First-principles data

compound; symmetry; system; method; remark; result; expt.
SiGe; Iba2, #45; -; GGA-PBEsol; -; volume 19.4 Å³ per atom; -
Ti₂TaMoSi₄ (titanium tantalum molybdenum silicide); Pmm2, #25; -; SCAN; -; D(E) averaged from about 0.4 eV below to about 0.4 eV above E_F 0.453 states/eV per atom; -
YLuSi₂O₇; C2, #5; -; GGA-PBEsol; -; volume 12.8 Å³ per atom; -
Y₄HfZrSi₂O₁₄; Cm, #8; -; MACE-MPA-0 (machine-learned potential); -; "G_H 36.84 GPa; Young's modulus (Voigt–Reuss–Hill average) 98.77 GPa; frequency of the highest optical mode at Γ in the computed cell 903.6 cm-1; enthalpy of mixing ΔH_mix from the Cm end members Y₂HfSiO₇ and Y₂ZrSiO₇ 0.083 meV/atom"; -
(001) rock-salt KCl surface; -; 15.6 Å film; PBE+D3(BJ); doubtful: it includes the strain energy of another functional's geometry; γ_surf 0.23 J m⁻²; surface energy = 0.11 J/m² (single crystal, (001) face, 298 K, in air, cleavage)
SnSi7; Amm2; Al substituting for Sn, 1 in 4; r²SCAN; -; substitutional energy 0.15 eV; -
Al2AsSb; Cm; (010) surface, 13.2 Å film; GGA-PBEsol; -; workfunction 4.23 eV; -
InGa₂AsSb₂; I-4m2, #119; point defect Cd_In, 1 in 5; GGA-PBE; doubtful; "total magnetic moment per cell 0.158 μ_B; largest atomic spin magnetic moment 0.020 μ_B"; -
Cd4Se3Te; Cm; Sb substituting for Cd (site 1 of 4), 25% Sb; GGA-PBE; -; "calculated widest gap in the density of states around E_F 0.345 eV; calculated energy separation between the highest filled and lowest empty states 0.000 eV"; -
Hf₃S₄Se₂; -; point defect As_S (site 1 of 2) in a sheet, 1 in 12; GGA-PBE; -; workfunction 5.87 eV; -
Ba₃SrF₄I₄; I4mm, #107; -; GGA-PBE; -; frequency of the highest optical mode at Γ in the computed cell 269.1 cm-1; -
(11-20) Pb₂SSe surface; R-3m, #166; 6.5 Å film; DFT-LDA; doubtful: it includes the strain energy of another functional's geometry; γ_surf 0.70 J m⁻²; -
PbBrI; R3m; sheet, 3 layers; r²SCAN; -; calculated min. direct gap 2.768 eV; -
Mg3CdZn2O6; P1; neutral O vacancy (site 6 of 6), 24-atom cell, from the pure elements; GGA-PBEsol; -; formation energy E_f 3.61 eV; -
NbTi3O8; Cmmm; neutral O vacancy (site 2 of 3), 24-atom cell; r²SCAN; -; "mean radial displacement of the defect's first coordination shell (positive outward) 0.347 Å; greatest distance moved by any host atom 0.404 Å"; -
Sr₂TiSnO₆ (strontium titanium tin oxide); I4/m, #87; (100) surface plane, 8.5 Å film; GGA-PBEsol; -; calculated VBM–CBM gap 2.34 eV; -
WSSe; R3m, #160; two-dimensional structure, 1 layer; PBEsol+D3(BJ)-ATM; -; energy of cleavage 0.78 J m⁻²; -
GaAl₂P₃ (gallium aluminum phosphide); P3m1, #156; (11-20) surface plane, 3.9 Å film; GGA-PBE; -; calculated min. direct gap 2.234 eV; -
Zn₄Si₃GeN₈; P1, #1; -; GLLB-SC; -; electron effective mass 0.31 m₀; -
Ti2CN; P4/mmm; (110) surface, 10.7 Å film; GGA-PBE; -; workfunction 3.44 eV; -
MnGaGe; P4/nmm; (100) surface, 3.9 Å film; GGA-PBEsol; -; magnetic moment 1.09 μ_B/atom; -
PbSnS₂ (lead tin sulfide); R-3m, #166; (10-10) surface plane, 4.8 Å film; GGA-PBE; -; ionization energy 4.92 eV; -
Cr₃CoS₄Br₄; Amm2, #38; two-dimensional structure, 1 layer; rev-vdW-DF2; -; formation energy -0.76 eV atom⁻¹; -
MgCdHgS3; P3m1; neutral S vacancy (next to 3 Cd and 1 Hg), 24-atom cell; GGA-PBEsol; -; "mean radial displacement of the defect's first coordination shell (positive outward) -0.287 Å; greatest distance moved by any host atom 1.348 Å"; -